First-principles data

Calculations on the etch step (*Ge)2(*GeH)SiH + H2O(g) → (*Ge)2SiH(OH) + *GeH2 (H2O breaking the Si-Ge dimer bond) on H-terminated Si0.5Ge0.5(100)-(2×1) surface with one H per dimer atom (at a site where one Si atom starts bonded to H at 1.49, Ge at 2.38, Ge at 2.39, Ge at 2.44 Å, 1.22 nm² cell) with transition-state theory on HSE06-D3(BJ)//r²SCAN+rVV10 (remark: r2SCAN+rVV10 missed its lab check on barriers; one random arrangement of the alloy) yield a log10 r (r in s⁻¹ per free site) from the gas phase at 1 Torr, 25 °C of -15.0, a log10 r (r in s⁻¹ per free site) from the gas phase at 1 Torr, 250 °C of -7.4, a log10 r (r in s⁻¹ per free site) from the gas phase at 1 Torr, 600 °C of -3.2 and a common logarithm of the elementary-step rate constant in s⁻¹ at 25 °C, referenced to the adsorbed state of -7.9.

Calculations on the reaction H(g) + CH3* → CH2* + H2(g) (abstraction by a radical) at a surface C atom on otherwise H-terminated diamond (111) surface (a neighbouring C bears H, 0.88 nm² cell) with transition-state theory on rev-vdW-DF2//r²SCAN+rVV10 (remark: r2SCAN+rVV10 missed its lab check on barriers) yield a log10 r (r in s⁻¹ per free site), from the gas phase at 1 Torr and 700 °C of 4.7, a log10 r (r in s⁻¹ per free site), from the gas phase at 1 Torr and 900 °C of 4.8 and a log10 r (r in s⁻¹ per free site), from the gas phase at 1 Torr and 1100 °C of 4.9.

Calculations on the reaction H2(g) + CH3* → H* + CH4(g) (exchange with a surface group; the molecule's H atom bonds to the surface group's C atom, and the rest of the molecule stays on the surface) at a surface Ga atom on otherwise clean GaAs(110) surface (a neighbouring As bears H, 1.35 nm² cell) with transition-state theory on r²SCAN+rVV10 (remark: not checked against measurements) yield a log10 r (r in s⁻¹ per free site), from the gas phase at 1 Torr and 400 °C of -6.2, a log10 r (r in s⁻¹ per free site), from the gas phase at 1 Torr and 550 °C of -4.5 and a log10 r (r in s⁻¹ per free site), from the gas phase at 1 Torr and 700 °C of -3.3.

Calculations on the reaction N-SiH2Cl* + NH3 → N-SiH2(NH2)* + HCl (co-reactant's ligand exchange; following N-H* + SiH2Cl2 → N-SiH2Cl* + HCl; the grafted Si is bonded to one NH of the surface) on β-Si3N4 (0001) surface with NH2 and NH densities of 6.0 and 6.0 nm⁻², respectively (1.50 nm² cell) with transition-state theory on RPBE//r²SCAN+rVV10 (remark: r2SCAN+rVV10 missed its lab check on barriers; the products lie above the transition state) yield a log10 r (r in s⁻¹ per free site), from the gas phase at 1 Torr and 100 °C of -6.8, a log10 r (r in s⁻¹ per free site), from the gas phase at 1 Torr and 200 °C of -4.9, a log10 r (r in s⁻¹ per free site), from the gas phase at 1 Torr and 300 °C of -3.7 and a log10 r (r in s⁻¹ per free site), from the gas phase at 1 Torr and 400 °C of -2.8.

Calculations on the reaction PH3(g) → PH2* + H* (dissociative adsorption) at the two atoms of one dimer (bare Ge and bare Ge) on bare germanium (001) wafer surface, 2×1 reconstructed (2.56 nm² cell) with transition-state theory on HSE06-D3(BJ)//r²SCAN+rVV10 (remark: r2SCAN+rVV10 missed its lab check on barriers) yield a log10 r (r in s⁻¹ per free site), from the gas phase at 1 Torr and 300 °C of 3.4, a log10 r (r in s⁻¹ per free site), from the gas phase at 1 Torr and 400 °C of 3.2, a log10 r (r in s⁻¹ per free site), from the gas phase at 1 Torr and 500 °C of 3.1, a log k (base 10, s⁻¹) referenced to the adsorbed state, T = 300 °C of 4.5, a log k (base 10, s⁻¹) referenced to the adsorbed state, T = 400 °C of 5.6 and a log k (base 10, s⁻¹) referenced to the adsorbed state, T = 500 °C of 6.5.

Calculations on the etch step (*CH2)SiF2(CH3) + H2O(g) → *CH3 + SiF2(CH3)(OH)(g) (H2O breaking the last Si-C back bond) on α-cristobalite SiO2(101) with 4.9 single silanols per nm² (1.63 nm² cell) with transition-state theory on r²SCAN+rVV10 (remark: this method missed its lab check on barriers) yield a log₁₀ of the barrier-crossing rate (s⁻¹ per free site) from the gas phase at 25 °C and 1 Torr of -23.6, a log₁₀ of the barrier-crossing rate (s⁻¹ per free site) from the gas phase at 250 °C and 1 Torr of -12.9, a log₁₀ of the barrier-crossing rate (s⁻¹ per free site) from the gas phase at 600 °C and 1 Torr of -7.1, a decadic logarithm of the barrier-crossing rate constant in s⁻¹ from the adsorbed state at 25 °C of -23.3, a decadic logarithm of the barrier-crossing rate constant in s⁻¹ from the adsorbed state at 250 °C of -8.1 and a decadic logarithm of the barrier-crossing rate constant in s⁻¹ from the adsorbed state at 600 °C of -0.1.

With transition-state theory on r²SCAN+rVV10, we obtain for the ligand transfer F* + GeCl4 → Cl* + GeFCl3, which hands Cl to a top Al atom (originally bonded to 3 O and 3 F) on fluorinated alpha-Al2O3(0001), 15.3 F/nm² (1.37 nm² cell) (remark: this method missed its lab check on barriers; a lower path may exist; a surface atom is also pulled from its site) a log10 r (r in s⁻¹ per free site) from the gas phase at 1 Torr, 150 °C of -36.0, a log10 r (r in s⁻¹ per free site) from the gas phase at 1 Torr, 250 °C of -28.8, a log10 r (r in s⁻¹ per free site) from the gas phase at 1 Torr, 350 °C of -23.8, a common logarithm of the elementary-step rate constant in s⁻¹ at 150 °C, referenced to the adsorbed state of -27.9, a common logarithm of the elementary-step rate constant in s⁻¹ at 250 °C, referenced to the adsorbed state of -20.1 and a common logarithm of the elementary-step rate constant in s⁻¹ at 350 °C, referenced to the adsorbed state of -14.9.

With transition-state theory on r²SCAN+rVV10, we obtain for the reaction SiHCl3(g) → SiHCl2* + Cl* (dissociative adsorption) at the two atoms of one dimer (bare Si and bare Si) on otherwise H-covered Si0.75Ge0.25(001)-2×1 (2.41 nm² cell) (remark: this method missed its lab check on barriers; one random arrangement of the alloy) a log10 r (r in s⁻¹ per free site), from the gas phase at 1 Torr and 400 °C of 1.8, a log10 r (r in s⁻¹ per free site), from the gas phase at 1 Torr and 600 °C of 1.7, a log10 r (r in s⁻¹ per free site), from the gas phase at 1 Torr and 800 °C of 1.7, a log10 r (r in s⁻¹ per free site), from the gas phase at 1 Torr and 1000 °C of 1.7, a log k (base 10, s⁻¹) referenced to the adsorbed state, T = 400 °C of 10.4 and a log k (base 10, s⁻¹) referenced to the adsorbed state, T = 600 °C of 10.7.

With transition-state theory on RPBE//r²SCAN+rVV10, we obtain for the reaction GeH4(g) → GeH3* + H* (dissociative adsorption) at the two atoms of one dimer (bare Si and bare Si) on clean Si(001)-2×1 treated in a periodic cell of four dimers (1.18 nm² cell) (remark: r2SCAN+rVV10 missed its lab check on barriers) a log10 r (r in s⁻¹ per free site), from the gas phase at 1 Torr and 400 °C of 0.1, a log10 r (r in s⁻¹ per free site), from the gas phase at 1 Torr and 600 °C of 0.8, a log10 r (r in s⁻¹ per free site), from the gas phase at 1 Torr and 800 °C of 1.2 and a log10 r (r in s⁻¹ per free site), from the gas phase at 1 Torr and 1000 °C of 1.6.

Calculations on the reaction Zn(CH3)2(g) + H* → ZnCH3* + CH4(g) (exchange with a surface group; the molecule's C atom bonds to the surface group's H atom, and the rest of the molecule stays on the surface) at a surface P atom on In0.5Ga0.5P(001)-(2×2), H-covered (one H on each dimer, 1.28 nm² cell) with transition-state theory on rev-vdW-DF2//r²SCAN+rVV10 (remark: not checked against measurements; one random arrangement of the alloy) yield a log10 r (r in s⁻¹ per free site), from the gas phase at 1 Torr and 400 °C of -1.7, a log10 r (r in s⁻¹ per free site), from the gas phase at 1 Torr and 550 °C of -1.0, a log10 r (r in s⁻¹ per free site), from the gas phase at 1 Torr and 700 °C of -0.4, a log k (base 10, s⁻¹) referenced to the adsorbed state, T = 400 °C of 6.4, a log k (base 10, s⁻¹) referenced to the adsorbed state, T = 550 °C of 7.6 and a log k (base 10, s⁻¹) referenced to the adsorbed state, T = 700 °C of 8.4.

Calculations on the ligand transfer O* + TiF4 → O-TiF3* + F*, which hands F to a top Mo atom (originally bonded to 6 O) on bare (010) surface of α-MoO3 (1.29 nm² cell) with transition-state theory on HSE06-D3(BJ)//r²SCAN+rVV10 (remark: not checked against measurements; a lower path may exist; the slab may be too thin) yield a log10 r (r in s⁻¹ per free site) from the gas phase at 1 Torr, 150 °C of -7.2, a log10 r (r in s⁻¹ per free site) from the gas phase at 1 Torr, 250 °C of -5.6, a log10 r (r in s⁻¹ per free site) from the gas phase at 1 Torr, 350 °C of -4.5, a common logarithm of the elementary-step rate constant in s⁻¹ at 150 °C, referenced to the adsorbed state of -0.2, a common logarithm of the elementary-step rate constant in s⁻¹ at 250 °C, referenced to the adsorbed state of 2.2 and a common logarithm of the elementary-step rate constant in s⁻¹ at 350 °C, referenced to the adsorbed state of 3.8.

With transition-state theory on r²SCAN+rVV10, we obtain for the reaction NH3(g) + CH3* → NH2* + CH4(g) (exchange with a surface group; the molecule's H atom bonds to the surface group's C atom, and the rest of the molecule stays on the surface) at a surface B atom next to Ga on otherwise H-covered GaN(0001) (H on three top atoms in four, a neighbouring Ga bears H, 1.05 nm² cell) (remark: not checked against measurements) a log10 r (r in s⁻¹ per free site), from the gas phase at 1 Torr and 700 °C of 2.6, a log10 r (r in s⁻¹ per free site), from the gas phase at 1 Torr and 900 °C of 2.6, a log10 r (r in s⁻¹ per free site), from the gas phase at 1 Torr and 1100 °C of 2.7, a log k (base 10, s⁻¹) referenced to the adsorbed state, T = 700 °C of 3.7, a log k (base 10, s⁻¹) referenced to the adsorbed state, T = 900 °C of 5.4 and a log k (base 10, s⁻¹) referenced to the adsorbed state, T = 1100 °C of 6.5.

Calculations on the etch step CH3F(g) → CH3 (on 1 O) + F (on 1 Hf) (CH3F breaking its C-F bond) on clean m-HfO2(-111) (1.31 nm² cell) with transition-state theory on ωB97M-V//r²SCAN+rVV10 (remark: not checked against measurements) yield a log10 r (r in s⁻¹ per free site) from the gas phase at 1 Torr, 250 °C of -6.6, a log10 r (r in s⁻¹ per free site) from the gas phase at 1 Torr, 600 °C of -3.1, a common logarithm of the elementary-step rate constant in s⁻¹ at 25 °C, referenced to the adsorbed state of -14.6, a common logarithm of the elementary-step rate constant in s⁻¹ at 250 °C, referenced to the adsorbed state of -3.2 and a common logarithm of the elementary-step rate constant in s⁻¹ at 600 °C, referenced to the adsorbed state of 2.9.

With transition-state theory on HSE06-D3(BJ)//r²SCAN+rVV10, we obtain for the ligand transfer F* + SiCl4 → Cl* + SiFCl3, which hands Cl to a top La atom (originally bonded to 9 F; already with 1 Cl in place of as many F) on LaF3(0001) facet (1.33 nm² cell) (remark: r2SCAN+rVV10 missed its lab check on barriers; other bonds change too; the barrier may be largely the molecule's release from another site) a log10 r (r in s⁻¹ per free site) from the gas phase at 1 Torr, 150 °C of 4.3, a log10 r (r in s⁻¹ per free site) from the gas phase at 1 Torr, 250 °C of 3.7, a log10 r (r in s⁻¹ per free site) from the gas phase at 1 Torr, 350 °C of 3.3, a common logarithm of the elementary-step rate constant in s⁻¹ at 150 °C, referenced to the adsorbed state of 7.2, a common logarithm of the elementary-step rate constant in s⁻¹ at 250 °C, referenced to the adsorbed state of 8.2 and a common logarithm of the elementary-step rate constant in s⁻¹ at 350 °C, referenced to the adsorbed state of 8.8.

Calculations on the etch step (*Si)3CH + H2O(g) → (*Si)3C(OH) + H2(g) (H2O replacing H) on H-covered 4H-SiC(000-1) with one adatom bound to each topmost C (0.98 nm² cell) with transition-state theory on HSE06-D3(BJ)//r²SCAN+rVV10 with a CCSD(T) cluster correction (remark: r2SCAN+rVV10 missed its lab check on barriers; a lower path may exist; on the hexagonally stacked one of this polytype's two terraces) yield a log₁₀ of the barrier-crossing rate (s⁻¹ per free site) from the gas phase at 25 °C and 1 Torr of -74.8, a log₁₀ of the barrier-crossing rate (s⁻¹ per free site) from the gas phase at 250 °C and 1 Torr of -41.5, a log₁₀ of the barrier-crossing rate (s⁻¹ per free site) from the gas phase at 600 °C and 1 Torr of -23.5 and a decadic logarithm of the barrier-crossing rate constant in s⁻¹ from the adsorbed state at 25 °C of -68.6.

Calculations on the ligand transfer F* + GaCl3 → Cl* + GaFCl2, which hands Cl to a top Zn atom (originally bonded to 4 F and 1 O) on fluorine-passivated wurtzite ZnO(10-10) with 11.9 fluorine atoms per nm² (1.34 nm² cell) with transition-state theory on rev-vdW-DF2//r²SCAN+rVV10 (remark: r2SCAN+rVV10 missed its lab check on barriers; a higher saddle may lie on the way; a lower path may exist; a surface atom is also pulled from its site; the barrier may be largely the molecule's release from another site; the products lie above the transition state; the surface is metastable, as it has a lower form) yield a log10 r (r in s⁻¹ per free site) from the gas phase at 1 Torr, 150 °C of 3.0, a log10 r (r in s⁻¹ per free site) from the gas phase at 1 Torr, 250 °C of 2.6, a log10 r (r in s⁻¹ per free site) from the gas phase at 1 Torr, 350 °C of 2.4, a common logarithm of the elementary-step rate constant in s⁻¹ at 150 °C, referenced to the adsorbed state of 6.9, a common logarithm of the elementary-step rate constant in s⁻¹ at 250 °C, referenced to the adsorbed state of 8.1 and a common logarithm of the elementary-step rate constant in s⁻¹ at 350 °C, referenced to the adsorbed state of 9.0.

Calculations on the etch step *Ti + *OH + HF(g) → *Ti-F + H2O(g) (HF turning OH into H2O) on TiN(111), with a full layer of O in the places of the next N, and H on one O in three (0.93 nm² cell) with transition-state theory on RPBE//r²SCAN+rVV10 (remark: not checked against measurements) yield a log10 r (r in s⁻¹ per free site) from the gas phase at 1 Torr, 25 °C of -25.8, a log10 r (r in s⁻¹ per free site) from the gas phase at 1 Torr, 250 °C of -13.5, a log10 r (r in s⁻¹ per free site) from the gas phase at 1 Torr, 600 °C of -6.9, a common logarithm of the elementary-step rate constant in s⁻¹ at 25 °C, referenced to the adsorbed state of -20.9, a common logarithm of the elementary-step rate constant in s⁻¹ at 250 °C, referenced to the adsorbed state of -6.5 and a common logarithm of the elementary-step rate constant in s⁻¹ at 600 °C, referenced to the adsorbed state of 1.2.